Computed values

DFT (LDA) run on Nb2CuCS2 [P3m1], -1% biaxial strain in the (11-20) plane finished: density of states within about 0.2 eV of the Fermi energy = 0.273 states/eV per atom
optB88-vdW run on W2YLaN6 [#38] finished: volume per atom = 14.6 A^3/atom
TASK run on WTaSe3Te [#156], +3% biaxial strain parallel to (0001) finished: density of states within about 0.2 eV of the Fermi energy = 0.420 states/eV per atom
DFT-PBEsol run on Al3In4As2Sb5 [#160], +3% axial strain in the [0001] direction finished: strain energy = 6.917 meV per atom, stress along the uniaxial loading direction (positive for tension) = 2.442 GPa
r2SCAN+D3(BJ) run on ordered AlPSe0.5S2.5 [#8] finished: average distance between Se and its 2 nearest neighbours = 2.400 Å, average distance between S and its 2 nearest neighbours = 2.255 Å
MACE-MPA-0 (machine-learned potential) run on TiCu3 [P63/mmc] (remark: without LO-TO splitting) finished: ω_max(Γ) = 227 cm⁻¹
OFR2 run on cubic ZrN, -1.6% biaxial strain parallel to (110) finished: density of states within about 0.2 eV of the Fermi energy = 0.323 states/eV per atom, mean Fermi speed = 10.21 10⁵ m/s, strain energy = 9.616 meV per atom, average of the two in-plane principal stresses (tension taken as positive) = -8.387 GPa
DFT (LDA) run on ordered Na0.25Li0.75H [#221] finished: E_form = -0.43 eV/atom
DFT-PBEsol run on SnCu2Ca2 [#65] (remark: without LO-TO splitting) finished: ω_max(Γ) = 196 cm⁻¹
DFT (r2SCAN) run on CsSnH [Ama2], +0.75% shear strain between [010] and [100] finished: strain energy = 0.009 meV per atom, shear component of the stress tensor = 0.012 GPa
DFT (LDA) run on Cu2AgTi [#225] finished: E_form = -0.02 eV/atom
PET-OMat-S (machine-learned potential) run on Au3RbSi [#160], (11-20) in-plane biaxial strain of +1.5%, no out-of-plane cell relaxation finished: softest optical mode frequency at q = 0 (negative if unstable) = 32.80 cm⁻¹